According to r2SCAN meta-GGA, Al3 La2 Rh1 [P6₃/mmc] has a reflectivity at 450 nm of 57 %, a reflectivity at 550 nm of 57 %, a reflectivity at 633 nm of 57 % and a reflectivity at 650 nm of 57 %.

At the r2SCAN meta-GGA level, Ag3 Cl6 Li1 [Cmmm] shows a reflectivity at 450 nm of 11 %, a reflectivity at 550 nm of 12 %, a reflectivity at 633 nm of 20 % and a reflectivity at 650 nm of 20 %.

According to r2SCAN meta-GGA, Eu1 I1 Ni1 O6 [P312] has a reflectivity at 450 nm of 14 %, a reflectivity at 550 nm of 12 %, a reflectivity at 633 nm of 12 % and a reflectivity at 650 nm of 11 %.

According to r2SCAN meta-GGA, Mg2 Pd1 Pt1 [Fm3̄m] has a reflectivity at 450 nm of 55 %, a reflectivity at 550 nm of 65 %, a reflectivity at 633 nm of 69 % and a reflectivity at 650 nm of 70 %.

At the r2SCAN meta-GGA level, Fe1 Ni2 Ta1 [P4/mmm] shows a reflectivity at 450 nm of 57 %, a reflectivity at 550 nm of 62 %, a reflectivity at 633 nm of 57 % and a reflectivity at 650 nm of 56 %.

According to r2SCAN meta-GGA, Cu3 La1 Y1 [Cmcm] has a reflectivity at 450 nm of 43 %, a reflectivity at 550 nm of 60 %, a reflectivity at 633 nm of 71 % and a reflectivity at 650 nm of 72 %.

At the r2SCAN+rVV10 level, As1 Sb1 [C2/m] shows a reflectivity at 450 nm of 52 %, a reflectivity at 550 nm of 52 %, a reflectivity at 633 nm of 51 % and a reflectivity at 650 nm of 50 %.

According to r2SCAN+rVV10, Ba1 Ru2 Si2 Sr1 [P4mm] has a reflectivity at 450 nm of 37 %, a reflectivity at 550 nm of 33 %, a reflectivity at 633 nm of 31 % and a reflectivity at 650 nm of 30 %.

According to r2SCAN meta-GGA, Ge1 Mg2 Ru2 [P4/mbm] has a reflectivity at 450 nm of 39 %, a reflectivity at 550 nm of 54 %, a reflectivity at 633 nm of 57 % and a reflectivity at 650 nm of 57 %.

At the r2SCAN meta-GGA level, Ir1 Sc4 Zn3 [P4/mmm] shows a reflectivity at 450 nm of 44 %, a reflectivity at 550 nm of 46 %, a reflectivity at 633 nm of 52 % and a reflectivity at 650 nm of 53 %.

According to r2SCAN meta-GGA, Al3 Ge4 Ho2 [Cmce] has a reflectivity at 450 nm of 62 %, a reflectivity at 550 nm of 63 %, a reflectivity at 633 nm of 63 % and a reflectivity at 650 nm of 63 %.

At the r2SCAN meta-GGA level, Mn3 Rh1 Sc2 Si4 [P4̄m2] shows a reflectivity at 450 nm of 50 %, a reflectivity at 550 nm of 49 %, a reflectivity at 633 nm of 53 % and a reflectivity at 650 nm of 53 %.

At the r2SCAN meta-GGA level, NaTl [Fd-3m] shows a reflectivity at 450 nm of 64 %, a reflectivity at 550 nm of 69 %, a reflectivity at 633 nm of 74 % and a reflectivity at 650 nm of 75 %.

At the r2SCAN meta-GGA level, HfZrNi [Fmmm] shows a reflectivity at 450 nm of 54 %, a reflectivity at 550 nm of 59 %, a reflectivity at 633 nm of 64 % and a reflectivity at 650 nm of 65 %.

At the r2SCAN meta-GGA level, Ca3 Rh1 Sn1 [Fmmm] shows a reflectivity at 450 nm of 45 %, a reflectivity at 550 nm of 57 %, a reflectivity at 633 nm of 57 % and a reflectivity at 650 nm of 58 %.

At the r2SCAN meta-GGA level, Cu1 Se2 Tl1 [I4̄2d] shows a reflectivity at 450 nm of 26 %, a reflectivity at 550 nm of 30 %, a reflectivity at 633 nm of 35 % and a reflectivity at 650 nm of 35 %.

At the r2SCAN meta-GGA level, LaMg12 [I4/mmm] shows a reflectivity at 450 nm of 75 %, a reflectivity at 550 nm of 75 %, a reflectivity at 633 nm of 80 % and a reflectivity at 650 nm of 79 %.

At the r2SCAN meta-GGA level, Ir2 Pd1 Ti1 [P4/mmm] shows a reflectivity at 450 nm of 68 %, a reflectivity at 550 nm of 65 %, a reflectivity at 633 nm of 64 % and a reflectivity at 650 nm of 64 %.

According to r2SCAN meta-GGA, LaMg11Ni [C2/m] has a reflectivity at 450 nm of 68 %, a reflectivity at 550 nm of 72 %, a reflectivity at 633 nm of 74 % and a reflectivity at 650 nm of 74 %.

According to r2SCAN meta-GGA, Ge3 Ir4 La2 Ta1 [P4̄m2] has a reflectivity at 450 nm of 45 %, a reflectivity at 550 nm of 41 %, a reflectivity at 633 nm of 42 % and a reflectivity at 650 nm of 43 %.

At the r2SCAN meta-GGA level, Nb4ZnSnC2 [P-6m2] shows a reflectivity at 450 nm of 45 %, a reflectivity at 550 nm of 48 %, a reflectivity at 633 nm of 50 % and a reflectivity at 650 nm of 51 %.

At the r2SCAN meta-GGA level, Al2 Y1 Zn10 [Fmmm] shows a reflectivity at 450 nm of 73 %, a reflectivity at 550 nm of 72 %, a reflectivity at 633 nm of 70 % and a reflectivity at 650 nm of 69 %.

At the r2SCAN+rVV10 level, Pd1 Sb1 Se4 [C2/m] shows a reflectivity at 450 nm of 45 %, a reflectivity at 550 nm of 48 %, a reflectivity at 633 nm of 46 % and a reflectivity at 650 nm of 45 %.

According to r2SCAN meta-GGA, Ca4Ga3Sn [Pmm2] has a reflectivity at 450 nm of 40 %, a reflectivity at 550 nm of 48 %, a reflectivity at 633 nm of 47 % and a reflectivity at 650 nm of 45 %.

According to r2SCAN meta-GGA, Ca1 Pt2 Zn3 [P6/mmm] has a reflectivity at 450 nm of 51 %, a reflectivity at 550 nm of 66 %, a reflectivity at 633 nm of 73 % and a reflectivity at 650 nm of 73 %.

According to r2SCAN meta-GGA, Al1 Mg2 Rh2 [P4/mbm] has a reflectivity at 450 nm of 48 %, a reflectivity at 550 nm of 53 %, a reflectivity at 633 nm of 53 % and a reflectivity at 650 nm of 54 %.

According to r2SCAN meta-GGA, Al4 Ga1 Ir3 La2 [P4̄m2] has a reflectivity at 450 nm of 56 %, a reflectivity at 550 nm of 51 %, a reflectivity at 633 nm of 54 % and a reflectivity at 650 nm of 55 %.

At the r2SCAN meta-GGA level, LaPd2Ag [R-3m] shows a reflectivity at 450 nm of 46 %, a reflectivity at 550 nm of 47 %, a reflectivity at 633 nm of 48 % and a reflectivity at 650 nm of 49 %.

According to r2SCAN meta-GGA, Ge1 La2 Rh2 [C2/c] has a reflectivity at 450 nm of 50 %, a reflectivity at 550 nm of 49 %, a reflectivity at 633 nm of 52 % and a reflectivity at 650 nm of 52 %.

According to r2SCAN+U, NaCu3F6 [Cmmm] has a reflectivity at 450 nm of 5 %, a reflectivity at 550 nm of 7 %, a reflectivity at 633 nm of 6 % and a reflectivity at 650 nm of 5 %.

At the r2SCAN meta-GGA level, Ca4Pd3Pt [P4/mmm] shows a reflectivity at 450 nm of 50 %, a reflectivity at 550 nm of 68 %, a reflectivity at 633 nm of 73 % and a reflectivity at 650 nm of 73 %.

At the r2SCAN meta-GGA level, Pd8 Sb1 [I4/mmm] shows a reflectivity at 450 nm of 59 %, a reflectivity at 550 nm of 65 %, a reflectivity at 633 nm of 68 % and a reflectivity at 650 nm of 68 %.